Calculated properties

With PBEsol ΔSCF on r²SCAN+rVV10 geometries, we obtain for a surface Ga atom (bonded to 3 As, and to F of the adsorbate; 2.4 Å below the adsorbate-free surface's top heavy atom) beside reacted ClF3 (split into Cl (on As), F (on As) and 2 × F (on Ga)) on pristine GaAs(110) (θ = 0.74 nm⁻²) (remark: its lab check passed, but had no case like this; its calibration, in a metal, may not carry over; other products may be lower) a core-level Ga 2p3/2 binding energy (from the vacuum level of the adsorbate-free surface, calibrated to one measured line) of 1122.09 eV.
Calculations on a surface Ga atom (bonded to 3 N, and to C of the adsorbate; 0.1 Å above the adsorbate-free surface's top heavy atom) beside reacted AlMe2(OiPr) (split into C4H10AlO (on Ga and N) and CH3 (on Ga)) on pristine GaN(10-10) (θ = 1.01 nm⁻²) with r²SCAN ΔSCF on r²SCAN+rVV10 geometries (remark: its lab check passed, but had no case like this; its calibration, in a metal, may not carry over; other products may be lower) yield a core-level Ga 2p3/2 binding energy (from the vacuum level of the adsorbate-free surface, calibrated to one measured line) of 1121.51 eV.